Computed values

| crystal | symmetry | system | method | remark | result |
|---|---|---|---|---|---|
| cubic Co-Al compound CoAl | No. 221 | Br_i, in equilibrium with HBr and H2 at 1 bar each, compound phases excluded | RPBE on rescaled r²SCAN geometries | not checked against measurements; run without spin, though r2SCAN would give the crystal moments; the small cell strains the interstitial, raising its energy | log10 of the bromine solubility (atoms per host atom) at 100 °C -139.8; log10 of the bromine solubility (atoms per host atom) at 400 °C -79.7; log10 of the bromine solubility (atoms per host atom) at 800 °C -51.8 |
| amorphous Ga-Zn oxide (Ga:Zn = 5:1) | - | Zn atom (with a share of the trapped electrons; neighbours O at 2.05, 2.08 and 2.13 Å; nearest metal Ga at 2.60 Å; 1.84 Å from the defect) at an O vacancy (charge 0; the missing O was bonded to 2 Ga and 1 Zn; nearest metals Ga at 1.3 Å, Zn at 1.8 Å, Ga at 2.4 Å, Ga at 2.9 Å and Zn at 3.5 Å) | LAK ΔSCF on r²SCAN geometries | not checked against measurements; a learned potential made the glass | ΔE_B(Zn 2p) with respect to the pristine-film Zn average -0.19 eV |
| F-decorated V_N near the interface between Si3N4 and the polar Al0.25Ga0.75N surfaces | - | in Al0.25Ga0.75N, 1.4 Å from the metal-polar Al0.25Ga0.75N(0001)/Si3N4 interface (no. 1) | TASK | one site in one model; shallow levels aren't counted | stable defect charge at E_F − E_V = 0, with E_V that of Al0.25Ga0.75N 2 e; favored charge state under n-type-limit conditions, E_F = E_C of Al0.25Ga0.75N 0.00 e |
| polar orthorhombic (Pca21) HfO2 with Sc on 6.25% of the cation sites and compensating vacancies on 1.56% of the O sites | - | (001) film, 0% biaxial strain, Hf30Sc2O63 SQS cell, homogeneous polarization switching via Pbcm with O crossing the cation planes | r²SCAN+rVV10 | - | mean anion displacement relative to the cations 0.699 Å; effective charge per anion over the polarization reversal path -2.03 e |
| zinc-blende CdTe | No. 216 | Au_Cd, spin-polarized, total moment 1 μB at charge state 0 and 0 μB at charge state -1 | DD-r²SCAN | from an extrapolated curve; such barriers missed their lab check, and real ones can be far lower | classical hole-capture energy barrier from the crossing of the configuration-coordinate curves, initial charge -1 0.27 eV |
| a single Ir adatom at a B step (with a triangular microfacet), with Al in every second site of its edge, of Ir(111) | - | - | transition-state theory on PBEsol with r²SCAN+rVV10's prefactor | the same calculation in r2SCAN+rVV10 missed its lab check on barriers; the adatom is metastable, as it's lower once it enters or rearranges the surface; the added element's arrangement is assumed; the prefactor is assumed, and may be tenfold off; only a scale, as the barrier is under 3 kT | Γ_ex per path for step descent at 400 °C 1.5e+11 s⁻¹ |
| underdense amorphous InGaZnO4 of density 5.24 g/cm³ | - | O atom (neighbours Zn at 1.95 Å (which has 4 O), Zn at 1.98 Å (4 O), In at 2.09 Å (5 O), In at 2.24 Å (6 O)), sample 6, generated by quenching, no defect introduced, smeared by 1 eV, energy axis anchored to the peak position measured for ZnO | LAK with a full core hole on r²SCAN geometries | not checked against measurements; a learned potential made the glass | O K-edge σ_abs at peak 1 of 2 1.07 Mb; cross section at the 2nd of 2 maxima in the O K-edge NEXAFS 0.81 Mb |
| amorphous In-Ga-Zn-O (In:Ga:Zn = 4:1:1) | - | In atom (bonded to 6 O; 2.92 Å from the defect) at an O vacancy with one H 2.6 Å away (charge -1; as H on metal; the missing O was bonded to 3 In and 1 Zn; the metals nearest to the vacant site are Ga at 1.7 Å, In at 1.7 Å, In at 2.5 Å, In at 2.9 Å and Zn at 3.2 Å) | HSE06 on r²SCAN geometries | such values missed their lab check, which had only other elements; a learned potential made the glass; metals trap two of the electrons, and in HSE06 such forms are almost never as stable as charge +1 | ¹¹⁵In quadrupolar coupling constant C_Q 88 MHz |
| amorphous In-Ga-Zn-O (In:Ga:Zn = 1:4:1) | - | O atom (neighbours Ga at 1.82 Å (which has 5 O), Zn at 1.92 Å (4 O), Zn at 2.03 Å (5 O)), sample 5, generated by quenching, no defect introduced, smeared by 1 eV, energy axis anchored to the peak position measured for ZnO | r²SCAN with half a core hole | not checked against measurements; a learned potential made the glass | O K-edge σ_abs at peak 1 of 2 1.21 Mb; cross section at the 2nd of 2 maxima in the O K-edge NEXAFS 1.05 Mb |
| interstitial O near the interface of HfO2/SiO2 on Si(001) | - | 2.7 Å into the amorphous SiO2 from interface 2, the first interface of SiO2 with HfO2, bonded to 2 Si at charge -1, bonded to 2 Si at charge -2 | HSE06 hybrid DFT | one site in one model; its rebonding leaves an atom further out short of a bond; this method missed its lab check | isotropic HFCC (29Si) of the atom with the largest spin population, charge state -1 -260.3 MHz |
| aqueous hydrolysis of the silicon model compound Si(SiH3)(OH)2-SiH3 at the Si-Si bond | - | model with 2 extra explicit waters, reacting directly in pure water without forming an adduct | LC-ωPBE-D3(BJ)/SMD//B3LYP-D4 | this method missed its lab check; the change with temperature is unreliable; a lower path may exist | log10 of the pseudo-first-order Eyring rate constant per bond in s⁻¹ at 80 °C in pure water -4.9; log10 of the pseudo-first-order Eyring rate constant per bond in s⁻¹ at 160 °C in pure water -3.0 |
| Si(111):H (1 H per top Si) | - | etch step (*Si)SiI3 + HI(g) → *SiH + SiI4(g) (HI breaking the last Si-Si back bond; once the site has reacted with 2 HI), 1.15 nm² supercell | HSE06-D3(BJ)//r²SCAN+rVV10 | its k-points omit Γ, so the gap may be too wide | calculated band gap of the thin slab before the reaction step, including surface states 1.83 eV; vacuum-referenced highest occupied eigenvalue of the slab prior to the step -5.66 eV; E_LUMO − E_vac of the slab before reaction -3.83 eV |
| α-Al2O3 | R-3c | vanadium (V, which isn't a vacancy) on Al's site, charge 0, spin 1, about C3 symmetry, nucleus: Al with 6 O at 1.85 to 1.97 Å, 3.52 Å from the atom with the most spin, mean of 6 alike | DD-PBE0 on HSE06 geometries | - | quadrupole coupling constant C_Q(²⁷Al) 2.29 MHz; spin density integrated over the atom's Voronoi cell 0.002 electrons |
| wurtzite GaN | - | Vac_Ga-Si_Ga pair, spin-polarized, total moment 1 μB at charge state -1 and 0 μB at charge state -2 | DD-r²SCAN | - | (2-/-) double acceptor level above the valence band 2.17 eV; (2-/-) double acceptor level below the conduction band 1.52 eV |
| wurtzite AlN | No. 186 | Ce_Al, charge 0, 1 unpaired e⁻, defect conc. 1E20/cm³, temp. 300 K, BTE-RTA | HSE06 (partly with r²SCAN force constants) + T-matrix and Boltzmann transport | the same calculation in r2SCAN missed its lab check; leaves out scattering by the defect's spin or reorientation | vibrational frequency below which modes carry 50% of the phonon heat flux 6.7 THz; phonon mean free path (MFP) at which cumulative κ reaches 50% of the total 47 nm |
| HfO2 | Pca21 | Si on Hf's site next to interstitial O, charge +1, spin 1/2, about C1 symmetry, nucleus: Si with 6 O at 1.72 to 1.89 Å, part of the defect, 1.81 Å from the atom with the most spin | r²SCAN on HSE06 geometries | the electron may be partly the host's own; the isotropic part lacks core polarization | ²⁹Si Fermi contact term 17.2 MHz; silicon-29 dipolar hyperfine coupling constant (A∥ − A_iso)/2 -0.63 MHz |
| amorphous In-Ga-Zn-O (In:Ga:Zn = 3:1:2) | - | O atom (bonded to 1 Ga and 2 Zn; 2.85 Å from the defect) at an O vacancy (charge +2; the missing O was bonded to 2 In, 1 Ga and 1 Zn; nearest metals In at 2.0 Å, Ga at 2.1 Å, In at 2.6 Å, Zn at 2.8 Å and Zn at 3.2 Å) | r2SCAN meta-GGA | not checked against measurements; a learned potential made the glass; includes a lasting rearrangement of the glass; without the cell's charged background, about 0.2 eV higher per unit of positive charge; with the core hole its sign may differ | initial-state O 1s binding energy relative to the average for oxygen in the defect-free film 0.25 eV; initial-state O 1s core-level binding energy shift relative to the same atom in the defect-free structure 0.51 eV |
| hydroxylated (111) surface of bixbyite-type In2O3 with a bridging OH coverage of 3.4 nm⁻² | - | C atom (in CH4GaO; bonded to 3 H and Ga) of the adsorbed product of the step O-GaMe2* + H2O → O-GaMe(OH)* + CH4 (earlier: GaMe3 binds at O-H and loses Me as CH4), surface concentration Γ = 0.56 nm⁻² | HSE06 ΔSCF on r²SCAN+rVV10 geometries | its lab check passed, but had no case like this; the product may have lower forms | C 1s core-level binding energy (CLBE, from the surface's pre-adsorption vacuum level, aligned to one measured peak) 288.44 eV |
| polar orthorhombic (Pca21) Hf0.5Zr0.5O2 with Ho on 6.25% of the cation sites and compensating vacancies on 1.56% of the O sites | - | stress-free, single Hf15Zr15Ho2O63 special quasirandom structure, lowest-barrier path found without constraints for polarization reversal in 32 formula units | HSE06 on r²SCAN+rVV10 geometries | not checked against measurements | transition-state energy for polarization switching, relative to the initial polar state 39.4 meV per formula unit |
| clean Mo(110) + 4.8 F/nm² | - | recoil ejection of MoF2 from the surface, single trajectory, E_recoil = 10.04 eV, whole-group kick of MoF2 (shared ligands counted) outward along the surface normal, 10 Mo-Mo + 4 F-Mo anchoring bonds, Mo depth 1.37 Å below the highest atom, 0.84 nm² cell at 0 K | r²SCAN molecular dynamics | - | MoF2 center-of-mass kinetic energy along the surface normal at 161.02 fs 1.12 eV; MoF2 center-of-mass kinetic energy along the surface normal at 203.51 fs 0.84 eV |
| a-InGaO (In:Ga = 2:1) | - | O atom (bonded to 3 In and 1 Ga; 2.90 Å from the defect) at interstitial H (charge -1; as H on metal; nearest metals In at 1.9 Å, In at 1.9 Å, Ga at 2.3 Å, In at 3.2 Å and Ga at 3.3 Å) | HSE06 on r²SCAN geometries | such values missed their lab check; a learned potential made the glass; usually not the lowest form at this charge | electric quadrupole coupling constant C_Q of the O-17 nucleus 1.95 MHz |
| tetragonal niobium phosphide (NbP) | No. 109 | free-standing [100] NW (diameter 1.71 nm), Nb24P24 per period, 48 atoms in total | RPBE on rescaled r²SCAN geometries | - | N(E_F) 0.561 states/(eV atom) |
| amorphous GeS2 with one added Rh atom | - | net charge +1, mean of the cells | PBEsol on r²SCAN geometries | not checked against measurements; a learned potential made the glass; the guest binds to a flaw of the glass in some cells; the glass settles at the lowest site, which raises the barrier | E_m (10 Å, from lowest-energy site) 2.07 eV |
| As dangling bond (back-bonded to two Ga and one In) near the Al2O3/In0.5Ga0.5As(110) interface | - | 1.0 Å into the In0.5Ga0.5As from interface 1, the upper (110) face of In0.5Ga0.5As against Al2O3, total charge 0, reaction: As• + NH3 → As-NH2 + H | r²SCAN + harmonic transition-state theory | one path at one site in one model; the released atom ends up bonded, not free; an end point may not be fully relaxed; more than one step, with one saddle converged; only H's modes are counted; no tunnelling; not checked against measurements | factor by which the reverse reaction is faster with hydrogen than with deuterium at 125 °C 2.7; factor by which the reverse reaction is faster with hydrogen than with deuterium at 400 °C 1.8 |
| the reaction Mo((CH3)3CN)(N(CH3)2)2* → Mo((CH3)3CN)(N(CH3)2)* + N(CH3)2* on Si-terminated Mo5Si3(110) | - | - | harmonic transition-state theory on optB88-vdW//rev-vdW-DF2 | the same calculation in rev-vdW-DF2 missed its lab check on barriers; a ligand is bound by another atom than usual; the barrier may be too low, as DFT didn't follow the whole path | base-10 logarithm of the per-site reverse rate constant in s⁻¹ at 300 °C and unit coverages 1.7 |
| cubic Ag | No. 225 | vacancy-assisted rhodium migration, substituting for Ag, as a complex with a vacant Ag site | r2SCAN meta-GGA | not checked against measurements | 3D migration barrier 1.27 eV; highest saddle-point energy for solute jumps, relative to the most stable solute–vacancy pair 1.27 eV; vacancy–solute binding energy, positive for attraction 0.02 eV |
| PdCl2(s) | Pnnm | etch reaction PdCl2(s) + H2(g) → PdHCl(g) + HCl(g) | r²SCAN+rVV10 | - | ΔE_overall per atom removed 3.14 eV |
| β-Si3N4(0001) covered with NH2 (6.0 nm⁻²) and NH (6.0 nm⁻²) | - | gain peak (mostly the umbrella of CH3 bonded to C) in the infrared difference spectrum (after less before, reacting groups only, field normal to the surface, 20 cm-1 line width) of the step N-H* + Mo(NtBu)2(NMe2)2 → N-Mo(NtBu)2(NMe2)* + HNMe2, 1.5 nm² supercell | r²SCAN+rVV10 | not checked against measurements; the product may have lower forms | integrated absorption intensity A gained per cell, as for one IR line of equal height 9.9 km/mol |
| the reaction Ru(EtCp)2* → Ru(EtCp)* + (EtCp)* on Ru(10-15) precovered with 5.9 O per nm² | - | 1.69 nm² cell | harmonic transition-state theory on r²SCAN+rVV10//rev-vdW-DF2 | the same calculation in rev-vdW-DF2 missed its lab check on clean surfaces' barriers; the layer rearranges into a higher form than its reference, and a lower one may exist; an adsorbate's ring lies on the surface, and has nearly left its metal; an adsorbed state may be short-lived; the search may have missed a lower arrangement of the layer; may be too fast, as any rise to the separated fragments isn't counted | lg(k_fwd/s⁻¹) at 200 °C 6.8; lg(k_fwd/s⁻¹) at 300 °C 7.9; lg(k_fwd/s⁻¹) at 400 °C 8.8 |
| gaseous InCl3(NH3) | - | name: amminetrichloroindium | G0W0@ωB97X-D3(BJ)//ωB97X-D3(BJ) | - | BE of occupied level 1 (levels counted from the highest, degeneracies grouped) 11.3 eV |
| thermal MoCl4–Si2H6 ALD cycle for MoSi2 on the Mo/Si-terminated (110) face of tetragonal MoSi2 | - | doses: 10 Pa for 2 s then 100 Pa for 10 s, with 5 s purges | a mean-field microkinetic model on r²SCAN+rVV10//rev-vdW-DF2 (worse than guessing on published processes) | this model missed its lab check; no growth of MoSi2; that may be false, as this functional puts deposition too far uphill | net Mo loading per cycle at T = 100 °C 0.00 atoms/nm²; net Si loading per cycle at T = 100 °C 0.00 atoms/nm²; net Mo loading per cycle at T = 200 °C 0.0092 atoms/nm²; net Si loading per cycle at T = 200 °C 0.018 atoms/nm² |
| HfZrO4 | Pc | C on O's site next to Ta on Hf's site, an ordered alloy, in its lowest form at each charge | HSE06 hybrid DFT | not checked against measurements | minimum eigenvalue of the elastic dipole tensor P(q = -1), electron chemical potential at the VBM (positive for a defect that expands the host) 0.3 eV; elastic dipole P_mid (intermediate eigenvalue, positive for outward expansion of the crystal), charge -1, E_F = VBM 5.1 eV; largest principal value of the elastic dipole tensor in charge state -1 with the Fermi level at the VBM (positive for lattice expansion) 6.7 eV |